Calculated properties

GGA-PBEsol predicts that a neutral Sb vacancy (next to 3 B) in B4 In1 Sb5 in #8 (supercell of 30 atoms) has an electronic DOS in a window of about ±0.4 eV centered on the Fermi energy of 0.153 states/eV per atom. GGA-PBEsol predicts that the (110) surface of TiIr4Al5 in P4/mmm (6.2 Å film) has a work function φ of 4.85 eV. r²SCAN gives a neutral Ni vacancy in L21 NbNi2Sn (supercell of 32 atoms) an electronic DOS in a window of about ±0.4 eV centered on the Fermi energy of 0.603 states/eV per atom. HSE predicts that B2 Er1 Fe2 in #139 has an electronic DOS in a window of about ±0.2 eV centered on the Fermi energy of 0.933 states/eV per atom, a spin polarization P close to the Fermi level of -77.45 % and a largest local spin magnetic moment μ_spin of 2.545 μ_B. PET-OMat-S+D3(BJ) (machine-learned potential) gives Al5 Ga1 N5 P1 in #146 a mean atomic volume of 11.9 Å3/atom. HSE predicts that Al1 Co3 Nb2 in #194 has a computed E_gap of 0.00 eV. r2SCAN+rVV10 predicts that Ni1 Pt2 in #141 has a total magnetic moment per atom of 0.53 Bohr magnetons per atom. vdW-DF-cx predicts that the Ag3 Au4 Pd1 (100) surface in #139 (10.1 Å thick) has an electronic DOS in a window of about ±0.2 eV centered on the Fermi energy of 0.254 states/eV per atom. HSE06+D3(BJ) gives Sb substituting for Te (site 2 of 2) in Pt3Se4Te2 in R3 (1 in 8) (remark: doubtful: it includes the strain energy of another functional's geometry) a substitution energy of -0.28 eV. LDA gives Hf1 Se1 Te1 in #10 an electronic DOS in a window of about ±0.4 eV centered on the Fermi energy of 0.188 states/eV per atom. r²SCAN gives velikite (Cu2HgSnS4) an a-axis lattice constant of 5.592 Å and a length of lattice vector c of 10.92 Å. Experiment gives it a = 5.566 Å (tetragonal). r²SCAN gives a (0001) film of Ba2NiF6 (about 9 Å thick (on the ordered crystal's own axes), with Pb for the outermost Ba) a largest local spin magnetic moment μ_spin of 1.721 μ_B. GGA-PBEsol gives Ir incorporated on the Co sublattice in Co1 Mg1 Ru1 Ta1 in #216 (substituted fraction x = 1/8) an electronic DOS in a window of about ±0.4 eV centered on the Fermi energy of 0.298 states/eV per atom. r2SCAN-L gives Ni incorporated on the Pt sublattice in Au1 Pt2 Y3 Zn3 in #157 (substituted fraction x = 1/6) an electronic DOS in a window of about ±0.4 eV centered on the Fermi energy of 0.660 states/eV per atom. SevenNet-0 (machine-learned potential) predicts that Mg2 N3 Nb1 in #15 has a formation enthalpy of -1.03 eV/atom. LDA gives the Ag1 F1 Sr1 Te1 (100) surface in #129 (4.3 Å thick) an ionisation energy of 4.00 eV. r²SCAN gives θ-Al2Cu an a-axis lattice constant of 5.987 Å, a length of lattice vector c of 4.813 Å, a theoretical density of 4.524 g/cm3, a mean nearest-neighbour distance of 2.504 Å and a mean interatomic distance between aluminum and its 15 nearest neighbouring atoms of 2.909 Å. Experiment gives it a = 6.054, c = 4.894 Å (θ, tetragonal) and a density of 4.36 g/cm³ (θ). r²SCAN predicts that the Ag2 Ge1 S3 (010) surface in #9 (18.1 Å thick) has a surface energy of 0.37 J/m^2. HSE gives the In5 Sr1 (100) surface in #65 (7.0 Å thick) (remark: doubtful) an electronic DOS in a window of about ±0.2 eV centered on the Fermi energy of 0.400 states/eV per atom. SevenNet-l3i5 (machine-learned potential) predicts that Pb substituting for Mg in Mg2Sc2Au3Zn in P-4m2 (1 in 8) has a substitution energy of 0.90 eV. r²SCAN gives the Cs1 S2 Se1 Ti1 (100) surface in #2 (10.8 Å thick) a surface energy of 0.28 J/m^2. GGA-PBEsol gives Ti substituting for Cr (site 2 of 2) in GeCr2VSe6 in R3 (1 in 8) an electronic DOS in a window of about ±0.4 eV centered on the Fermi energy of 0.463 states/eV per atom, a spin polarization P close to the Fermi level of 69.01 %, a net magnetic moment of the simulation cell (spin only) of 26.78 μ_B and a largest local spin magnetic moment μ_spin of 2.799 μ_B. GGA-PBEsol predicts that the Hf2 Mn1 Rh1 (110) surface in #123 (4.5 Å thick) has a surface energy of 2.16 J/m^2. BEEF-vdW predicts that the Ge2 La3 Pd1 Sn3 (10-10) surface in #189 (19.8 Å thick) has a computed E_gap of 0.00 eV.